First-principles data

crystal  system  functional  remark  result
reaction C6H6* → CHCHCHCHCHCH* on Rh(100)  -  rev-vdW-DF2  -  C···C distance in the TS, breaking bond 2.13 angstrom; absolute value of the transition-state imaginary frequency, frozen slab 367 cm^-1; net charge on the adsorbate at the saddle point (Bader partitioning) -0.35 e; E_ZPE(TS) − E_ZPE(IS) -0.09 eV
the reaction CCHCHCHC* → CHCHCHC* + C* on Ir(111) precovered with 3.9 N per nm²  1.03 nm² cell  rev-vdW-DF2  the barrier may be too high, as the path starts above the reactants' lowest state; the saddle has no imaginary mode on a rigid slab; the layer rearranges into a higher form than its reference, and a lower one may exist  C···C distance in the TS, breaking bond 2.66 angstrom; net charge on the adsorbate at the saddle point (Bader partitioning) -0.70 e; E_ZPE(TS) − E_ZPE(IS) -0.07 eV
the reaction CH2C* → CH2* + C* on Si-terminated tetragonal MoSi2(112)  -  rev-vdW-DF2  the saddle has no imaginary mode on a rigid slab  C···C distance in the TS, breaking bond 2.53 angstrom; net charge on the adsorbate at the saddle point (Bader partitioning) -2.82 e; E_ZPE(TS) − E_ZPE(IS) -0.08 eV
the reaction CHC* → CH* + C* on Al/Cu-terminated θ-CuAl2(101)  -  rev-vdW-DF2  the saddle has no imaginary mode on a rigid slab; the surface itself rearranges  C···C distance in the TS, breaking bond 2.33 angstrom; net charge on the adsorbate at the saddle point (Bader partitioning) -3.63 e; E_ZPE(TS) − E_ZPE(IS) -0.07 eV